Relaxed structures from a DFT study of GaMe3 adsorbed on fluorinated α-Al2O3(0001), with 5.1 terminal F and 5.1 bridging F per nm²

They can include metastable forms and reference structures, such as a clean host or a free molecule. Learned potentials proposed many of the starting structures, and made any amorphous part.

A slab (Al56C3F28GaH9O70), relaxed in r2SCAN+rVV10 with the first 42 atoms held:
167
Lattice="12.5758 0 0 -6.2879 10.891 0 0 0 32" pbc="T T F"
F 8.126 1.446 5.001
F 3.639 3.002 5.001
F -0.848 4.56 5
F 7.23 6.113 5.001
F 2.74 7.672 5
F -1.755 9.225 5
F 6.331 10.783 5
Al 0.031 0.167 6.603
Al 8.114 1.724 6.604
Al 3.624 3.28 6.603
Al -0.867 4.836 6.604
Al 7.217 6.391 6.604
Al 2.726 7.947 6.604
Al -1.766 9.503 6.603
F 8.436 0.029 7.319
F 3.944 1.585 7.319
F -0.547 3.14 7.318
F 7.538 4.697 7.318
F 3.046 6.253 7.318
F -1.444 7.808 7.318
F 6.639 9.364 7.318
O 11.106 0.622 7.385
O 1.325 1.072 7.357
O 6.614 2.178 7.385
O 9.409 2.628 7.357
O 2.123 3.734 7.385
O 4.918 4.184 7.357
O -2.368 5.29 7.385
O 0.427 5.74 7.357
O 5.716 6.846 7.385
O -4.065 7.295 7.357
O 1.225 8.402 7.385
O 4.02 8.852 7.357
O -3.267 9.957 7.385
O -0.472 10.407 7.357
Al 5.508 1.033 8.221
Al 1.017 2.589 8.221
Al 9.102 4.145 8.221
Al 4.61 5.701 8.221
Al 0.118 7.257 8.221
Al -4.372 8.813 8.221
Al 3.712 10.369 8.221
Al 2.665 0.471 8.539
Al 10.747 2.029 8.542
Al 6.258 3.584 8.543
Al 1.76 5.136 8.546
Al -2.728 6.691 8.545
Al 5.359 8.248 8.539
Al 0.865 9.804 8.543
O 4.291 0.111 9.467
O 6.814 0.526 9.488
O 9.612 0.897 9.466
O -0.202 1.666 9.469
O 2.323 2.083 9.488
O 5.121 2.456 9.467
O 7.882 3.219 9.467
O 10.408 3.634 9.491
O 0.623 4.01 9.474
O 3.391 4.777 9.47
O 5.914 5.196 9.486
O 8.714 5.565 9.466
O -1.102 6.333 9.472
O 1.422 6.747 9.488
O 4.22 7.124 9.468
O 6.98 7.896 9.457
O -3.064 8.311 9.479
O -0.27 8.678 9.471
O 2.492 9.442 9.469
O 5.014 9.86 9.489
O -4.761 10.239 9.465
Al 0.015 0.011 10.288
Al 8.103 1.568 10.29
Al 3.611 3.122 10.293
Al -0.891 4.679 10.318
Al 7.206 6.24 10.297
Al 2.707 7.783 10.29
Al -1.782 9.342 10.294
Al 5.379 1.033 10.815
Al 0.881 2.591 10.82
Al 8.967 4.142 10.834
Al 4.486 5.692 10.822
Al -0.029 7.246 10.83
Al -4.501 8.814 10.809
Al 3.581 10.363 10.813
O 8.354 0.129 11.647
O 11.158 0.508 11.63
O 3.87 1.698 11.648
O 6.661 2.07 11.634
O 9.186 2.476 11.649
O 2.169 3.626 11.631
O 7.452 4.807 11.637
O -2.314 5.168 11.633
O 5.764 6.735 11.63
O 8.281 7.18 11.612
O 1.27 8.289 11.634
O 6.563 9.479 11.643
O -3.217 9.858 11.622
O -0.692 10.265 11.648
O 1.106 0.933 11.65
O -0.627 3.244 11.672
O 4.7 4.04 11.657
O 0.201 5.594 11.658
O 2.968 6.359 11.653
O -1.537 7.913 11.664
O 3.797 8.71 11.659
Al 2.736 0.573 12.569
Al 10.812 2.12 12.586
Al 6.357 3.691 12.605
Al 1.816 5.234 12.573
Al -2.704 6.775 12.622
Al 5.44 8.337 12.559
Al 0.926 9.899 12.566
Al 12.477 0 12.875
Al 7.962 1.568 12.878
Al 3.487 3.126 12.88
Al -1.071 4.654 12.934
Al 7.103 6.226 12.899
Al 2.58 7.771 12.882
Al -1.915 9.339 12.881
O 6.875 0.407 13.74
F 9.559 0.951 13.743
O 2.38 1.979 13.73
O 5.967 5.094 13.738
F 8.663 5.818 13.668
O 1.477 6.64 13.74
O 5.087 9.743 13.736
O -0.416 1.495 13.776
F 5.041 2.572 13.814
O 7.672 3.057 13.788
O 10.444 3.479 13.788
F 0.544 4.119 13.821
O 3.165 4.632 13.766
O -1.314 6.19 13.778
F 4.139 7.236 13.816
O 6.755 7.752 13.754
O -3.012 8.232 13.751
F -0.339 8.797 13.804
O 2.267 9.281 13.779
F -4.832 10.347 13.805
O -2.211 10.863 13.753
Al 3.577 10.2 14.433
Al 5.366 0.885 14.486
Al 0.875 2.431 14.487
Al 4.465 5.543 14.499
Al -0.026 7.103 14.501
Al -4.525 8.645 14.51
Al 9 3.621 14.877
F 9.1 2.14 15.889
F 5.348 1.143 16.102
F 0.855 2.668 16.108
H -3.006 5.788 16.14
F 4.454 5.798 16.115
F -0.017 7.392 16.112
F -4.589 8.921 16.12
F 3.604 10.46 16.095
H 7.851 5.447 16.25
C 8.842 4.98 16.256
H -0.797 1.814 17.35
H 8.982 4.569 17.26
H 0.976 10.583 17.286
Ga 9.373 1.051 17.513
C 7.641 0.401 18.023
H 6.924 1.217 18.095
C 11.095 1.586 18.165
H 11.524 0.79 18.775
H 10.997 2.476 18.789
H 1.417 10.789 18.988

A slab (Al56F28O70), relaxed in r2SCAN+rVV10 with the first 42 atoms held:
154
Lattice="12.5758 0 0 -6.2879 10.891 0 0 0 28" pbc="T T F"
F 8.126 1.446 5.001
F 3.639 3.002 5.001
F -0.848 4.56 5
F 7.23 6.113 5.001
F 2.74 7.672 5
F -1.755 9.225 5
F 6.331 10.783 5
Al 0.031 0.167 6.603
Al 8.114 1.724 6.604
Al 3.624 3.28 6.603
Al -0.867 4.836 6.604
Al 7.217 6.391 6.604
Al 2.726 7.947 6.604
Al -1.766 9.503 6.603
F 8.436 0.029 7.319
F 3.944 1.585 7.319
F -0.547 3.14 7.318
F 7.538 4.697 7.318
F 3.046 6.253 7.318
F -1.444 7.808 7.318
F 6.639 9.364 7.318
O 11.106 0.622 7.385
O 1.325 1.072 7.357
O 6.614 2.178 7.385
O 9.409 2.628 7.357
O 2.123 3.734 7.385
O 4.918 4.184 7.357
O -2.368 5.29 7.385
O 0.427 5.74 7.357
O 5.716 6.846 7.385
O -4.065 7.295 7.357
O 1.225 8.402 7.385
O 4.02 8.852 7.357
O -3.267 9.957 7.385
O -0.472 10.407 7.357
Al 5.508 1.033 8.221
Al 1.017 2.589 8.221
Al 9.102 4.145 8.221
Al 4.61 5.701 8.221
Al 0.118 7.257 8.221
Al -4.372 8.813 8.221
Al 3.712 10.369 8.221
Al 2.666 0.469 8.541
Al 10.748 2.027 8.539
Al 6.254 3.583 8.541
Al 1.766 5.138 8.538
Al -2.728 6.695 8.544
Al 5.362 8.249 8.545
Al 0.859 9.801 8.547
O 4.291 0.11 9.466
O 6.825 0.519 9.492
O 9.608 0.896 9.477
O -0.214 1.665 9.46
O 2.325 2.088 9.476
O 5.121 2.453 9.467
O 7.883 3.219 9.465
O 10.404 3.633 9.487
O 0.627 4.014 9.458
O 3.394 4.783 9.465
O 5.914 5.197 9.483
O 8.713 5.563 9.462
O -1.1 6.335 9.463
O 1.423 6.75 9.486
O 4.22 7.134 9.477
O 6.982 7.89 9.466
O -3.066 8.302 9.487
O -0.273 8.677 9.476
O 2.495 9.441 9.484
O 5.012 9.868 9.498
O -4.757 10.233 9.46
Al 0.036 0.012 10.289
Al 8.095 1.574 10.289
Al 3.609 3.121 10.295
Al -0.885 4.683 10.288
Al 7.205 6.233 10.295
Al 2.702 7.781 10.299
Al -1.792 9.344 10.321
Al 5.353 1.023 10.824
Al 0.897 2.598 10.801
Al 8.97 4.145 10.82
Al 4.484 5.697 10.819
Al -0.027 7.255 10.825
Al -4.5 8.803 10.838
Al 3.59 10.36 10.804
O 1.087 0.961 11.599
O 6.661 2.056 11.618
O -0.612 3.264 11.625
O 2.178 3.637 11.614
O 4.7 4.037 11.639
O 7.447 4.793 11.63
O -2.307 5.178 11.612
O 0.209 5.601 11.643
O 2.967 6.367 11.648
O 5.767 6.733 11.627
O 8.288 7.138 11.639
O 1.274 8.291 11.638
O 6.554 9.482 11.636
O -3.212 9.841 11.623
O -0.701 10.265 11.641
O 8.39 0.108 11.729
O 11.12 0.501 11.688
O 3.852 1.692 11.656
O 9.185 2.467 11.654
O -1.532 7.912 11.668
O 3.806 8.736 11.722
Al 10.852 2.158 12.536
Al 2.7 0.559 12.63
Al 6.317 3.681 12.573
Al 1.827 5.223 12.58
Al -2.669 6.779 12.6
Al 5.501 8.329 12.606
Al 0.861 9.886 12.574
Al 12.543 0.024 12.893
Al 7.933 1.57 12.884
Al 3.482 3.122 12.883
Al -1.006 4.676 12.882
Al 7.079 6.212 12.893
Al 2.574 7.744 12.891
Al -1.997 9.313 12.943
O 6.858 0.41 13.739
O -0.435 1.537 13.749
O 2.374 2.021 13.739
O 10.456 3.524 13.701
O 3.185 4.647 13.747
O 5.963 5.073 13.728
F 8.676 5.589 13.701
O 1.461 6.628 13.735
F -4.787 10.517 13.651
F 5.05 2.566 13.798
O 7.656 3.077 13.751
F 0.559 4.12 13.786
O -1.312 6.168 13.772
F 4.137 7.239 13.818
O 6.779 7.711 13.773
O -3.039 8.143 13.778
F -0.354 8.789 13.792
O 2.216 9.244 13.825
O 5.144 9.757 13.788
O -2.202 10.862 13.765
F 9.479 1.022 13.993
Al 3.558 10.233 14.036
Al 5.357 0.875 14.524
Al 0.869 2.419 14.525
Al 8.964 3.964 14.525
Al 4.476 5.541 14.52
Al -0.038 7.091 14.52
Al -4.453 8.134 14.924
F 8.275 6.752 15.841
F -4.687 9.457 15.882
F 5.405 1.152 16.128
F 0.797 2.718 16.123
F 9.03 3.894 16.147
F 4.422 5.821 16.123
F -0.008 7.417 16.115
